DFT results

Q: What does SevenNet-0 (machine-learned potential) give for Ir1 Sc2 Sn1 (space group P4/mmm)?
A: The C44 is 12.60 GPa, the νH is 0.397, the vL (polycrystal) is 3.793 km s⁻¹, the transverse elastic wave velocity in the polycrystal is 1.568 km s⁻¹ and the Debye characteristic temperature from elastic data is 193.7 K.

Q: What does PET-OMat-S (machine-learned potential) give for NiPd4Al5 (space group P4/mmm)?
A: The C44 is 84.00 GPa, the νH is 0.342, the vL (polycrystal) is 5.504 km s⁻¹, the transverse elastic wave velocity in the polycrystal is 2.700 km s⁻¹ and the Debye characteristic temperature from elastic data is 374.0 K.

Task: estimate the PBEsol result for Cu1 Ga1 La1 Sr1 (space group F4̄3m).
Answer: C44 27.93 GPa, directionally averaged bare plasma frequency 4.294 eV, product of resistivity and electron mean free path, averaged over directions 14.50 10⁻¹⁶ Ω m², νH 0.287, vL (polycrystal) 3.648 km s⁻¹ and transverse elastic wave velocity in the polycrystal 1.994 km s⁻¹

Q: What does PET-OMat-S+D3(BJ) (machine-learned potential) give for Ba1 Mg2 O8 Sb2 (space group R3̄)?
A: The C44 is 40.90 GPa, the νH is 0.215, the vL (polycrystal) is 4.550 km s⁻¹, the transverse elastic wave velocity in the polycrystal is 2.743 km s⁻¹ and the Debye characteristic temperature from elastic data is 372.5 K.

Task: estimate the PBEsol result for Al6 As5 Bi2 Ga1 (space group R3m).
Answer: C44 27.53 GPa, νH 0.284, vL (polycrystal) 4.546 km s⁻¹, transverse elastic wave velocity in the polycrystal 2.499 km s⁻¹ and Debye characteristic temperature from elastic data 282.8 K

Q: What does SevenNet-0 (machine-learned potential) give for ScKF4 (space group P4/mmm)?
A: The C44 is 19.54 GPa, the νH is 0.287, the vL (polycrystal) is 6.068 km s⁻¹, the transverse elastic wave velocity in the polycrystal is 3.318 km s⁻¹ and the Debye characteristic temperature from elastic data is 457.9 K.

Q: What does r2SCAN give for Hf1 Hg1 I6 (space group R3̄)?
A: The C44 is 2.68 GPa.

Q: What does PET-OMat-S+D3(BJ) (machine-learned potential) give for In2PbBr6 (space group R3)?
A: The C44 is 5.24 GPa and the νH is 0.267.

Q: What does PBEsol give for chalcopyrite copper gallium sulfide (space group I4̄2d)?
A: The C44 is 52.43 GPa, the maximum zone-centre vibrational frequency of the computational cell is 354.9 cm^-1, the νH is 0.310, the vL (polycrystal) is 5.551 km s⁻¹, the transverse elastic wave velocity in the polycrystal is 2.913 km s⁻¹ and the Debye characteristic temperature from elastic data is 368.1 K.
Experimentally, it has a Debye temperature of 356 K (T to 0 K limit).

Task: estimate the PET-OMAD-S (machine-learned potential) result for Cu3 K1 Se2 (space group P3̄m1).
Answer: C44 12.61 GPa, νH 0.266, vL (polycrystal) 2.547 km s⁻¹, transverse elastic wave velocity in the polycrystal 1.438 km s⁻¹ and Debye characteristic temperature from elastic data 163.3 K

Q: What does r2SCAN give for Ir1 Mg1 Rh1 Sc1 (space group F4̄3m)?
A: The C44 is 79.45 GPa, the νH is 0.295, the vL (polycrystal) is 5.121 km s⁻¹, the transverse elastic wave velocity in the polycrystal is 2.762 km s⁻¹ and the Debye characteristic temperature from elastic data is 366.7 K.

Task: estimate the SevenNet-0 (machine-learned potential) result for SrCuAsF (space group P4/nmm).
Answer: C44 23.85 GPa, νH 0.329, vL (polycrystal) 3.945 km s⁻¹, transverse elastic wave velocity in the polycrystal 1.990 km s⁻¹ and Debye characteristic temperature from elastic data 250.7 K

Q: What does PET-MAD-S 1.6 (machine-learned potential) give for Rh2 Ti1 Zn1 (space group P4/mmm)?
A: The C44 is 79.47 GPa, the νH is 0.320, the vL (polycrystal) is 5.354 km s⁻¹, the transverse elastic wave velocity in the polycrystal is 2.756 km s⁻¹ and the Debye characteristic temperature from elastic data is 381.3 K.

Q: What does HSE06 give for RuPdGa2 (space group Fm-3m)?
A: The C44 is 80.17 GPa, the νH is 0.348, the vL (polycrystal) is 5.202 km s⁻¹, the transverse elastic wave velocity in the polycrystal is 2.511 km s⁻¹ and the Debye characteristic temperature from elastic data is 350.0 K.

Task: estimate the SevenNet-0 (machine-learned potential) result for Al2 Ru3 Si1 (space group P4/mmm).
Answer: C44 62.07 GPa, νH 0.365, vL (polycrystal) 6.056 km s⁻¹, transverse elastic wave velocity in the polycrystal 2.790 km s⁻¹ and Debye characteristic temperature from elastic data 395.8 K

Task: estimate the rVV10 result for Nb2 S8 W1 Zr1 (space group P3m1).
Answer: C44 5.34 GPa and νH 0.314

Q: What does PET-OMat-S (machine-learned potential) give for BaSrSbI (space group R3m)?
A: The C44 is 10.27 GPa, the νH is 0.266, the vL (polycrystal) is 2.763 km s⁻¹, the transverse elastic wave velocity in the polycrystal is 1.560 km s⁻¹ and the Debye characteristic temperature from elastic data is 146.3 K.

Q: What does PET-OMAD-S (machine-learned potential) give for cristobalite-type BPO4 (space group I-4)?
A: The C44 is 63.84 GPa, the νH is 0.105, the vL (polycrystal) is 7.016 km s⁻¹, the transverse elastic wave velocity in the polycrystal is 4.662 km s⁻¹ and the Debye characteristic temperature from elastic data is 688.6 K.

Q: What does GFN1-xTB (tight binding) give for Al3PAs2 (space group P63mc)?
A: The C44 is 24.90 GPa, the νH is 0.303, the HV (empirical estimate) is 4.687 GPa, the vL (polycrystal) is 5.707 km s⁻¹, the transverse elastic wave velocity in the polycrystal is 3.035 km s⁻¹ and the Debye characteristic temperature from elastic data is 363.1 K.

Task: estimate the PBEsol result for Al1 Ge2 La1 Ti1 (space group I4̄m2).
Answer: C44 45.02 GPa, directionally averaged bare plasma frequency 2.059 eV, in-plane Drude plasma frequency 1.950 eV, bare c-axis plasma frequency ωp,c 2.262 eV, product of resistivity and electron mean free path, averaged over directions 33.61 10⁻¹⁶ Ω m² and ρ0λ within the basal plane 36.10 10⁻¹⁶ Ω m²

Task: estimate the r2SCAN result for Al2 Cu1 Pd1 (space group Fm3̄m).
Answer: C44 101.2 GPa and νH 0.346

Q: What does PET-MAD-S 1.6+D3(BJ) (machine-learned potential) give for ordered InSb₀.₅P₀.₅ (space group P4̄m2)?
A: The C44 is 32.19 GPa, the νH is 0.306, the HV (empirical estimate) is 3.653 GPa, the vL (polycrystal) is 4.018 km s⁻¹, the transverse elastic wave velocity in the polycrystal is 2.124 km s⁻¹ and the Debye characteristic temperature from elastic data is 228.5 K.

Task: estimate the PET-OMat-S (machine-learned potential) result for ordered Hg₀.₅Zn₀.₅Se₀.₅Te₀.₅ (space group R3m).
Answer: C44 15.50 GPa, νH 0.321, vL (polycrystal) 3.110 km s⁻¹, transverse elastic wave velocity in the polycrystal 1.597 km s⁻¹ and Debye characteristic temperature from elastic data 171.1 K

Task: estimate the PBEsol result for Ag3CuS2 (space group R-3m).
Answer: C44 -1.99 GPa

Task: estimate the r2SCAN result for MnGaAl (space group P42/mmc) (remark: doubtful).
Answer: C44 64.67 GPa, νH 0.224, vL (polycrystal) 5.918 km s⁻¹, transverse elastic wave velocity in the polycrystal 3.530 km s⁻¹ and Debye characteristic temperature from elastic data 459.5 K

Q: What does PET-OMat-S (machine-learned potential) give for V2 W1 (space group I4/mmm)?
A: The C44 is 26.77 GPa, the νH is 0.406, the vL (polycrystal) is 4.859 km s⁻¹, the transverse elastic wave velocity in the polycrystal is 1.929 km s⁻¹ and the Debye characteristic temperature from elastic data is 268.1 K.

Task: estimate the SevenNet-0+D3(BJ) (machine-learned potential) result for ordered ZnS₀.₈Te₀.₂ (space group R3m).
Answer: C44 15.63 GPa, νH 0.365, vL (polycrystal) 4.564 km s⁻¹, transverse elastic wave velocity in the polycrystal 2.106 km s⁻¹ and Debye characteristic temperature from elastic data 255.5 K

Q: What does PET-OMAD-S (machine-learned potential) give for Cd1 Rh5 (space group P4/mmm)?
A: The C44 is 119.4 GPa, the νH is 0.283, the vL (polycrystal) is 5.700 km s⁻¹, the transverse elastic wave velocity in the polycrystal is 3.137 km s⁻¹ and the Debye characteristic temperature from elastic data is 429.3 K.

Q: What does SevenNet-0 (machine-learned potential) give for Al1 O3 P1 Sr3 (space group P6₃/mmc)?
A: The C44 is 17.63 GPa, the νH is 0.282, the vL (polycrystal) is 4.377 km s⁻¹, the transverse elastic wave velocity in the polycrystal is 2.413 km s⁻¹ and the Debye characteristic temperature from elastic data is 285.6 K.

Task: estimate the PET-OMat-S (machine-learned potential) result for ordered Hf₀.₅Ti₁.₅Zn (space group P4mm).
Answer: C44 90.41 GPa, νH 0.296, vL (polycrystal) 4.817 km s⁻¹, transverse elastic wave velocity in the polycrystal 2.594 km s⁻¹ and Debye characteristic temperature from elastic data 334.1 K

Q: What does PBEsol+D3 give for H1 Sb1 Sr1 (space group R3m)?
A: The C44 is 27.09 GPa, the νH is 0.270, the vL (polycrystal) is 3.469 km s⁻¹, the transverse elastic wave velocity in the polycrystal is 1.946 km s⁻¹ and the Debye characteristic temperature from elastic data is 221.5 K.

Task: estimate the PET-OMat-S (machine-learned potential) result for C1 N3 Zr4 (space group I4/mmm).
Answer: C44 126.4 GPa, νH 0.240, vL (polycrystal) 7.833 km s⁻¹, transverse elastic wave velocity in the polycrystal 4.581 km s⁻¹ and Debye characteristic temperature from elastic data 654.0 K